The band of the bend of OH bonded to Si (mixed with the Si-O stretch of OH bonded to Si; one mode per cell) at the reacting site before the step O-H* + O-Hf(NEtMe)3* → (O)2Hf(NEtMe)2* + HNEtMe (earlier: Hf(NEtMe)4 binds at O-H and loses NEtMe as HNEtMe) on amorphous SiO2 with 4.1 OH per nm² (1.5 nm² cell) was studied in DFT (PBEsol) (remark: not checked against measurements; one small patch, and a learned potential made the glass; rough, from few k-points), where its infrared intensity (per cell, summed over both in-plane directions) equals 3.5 km/mol.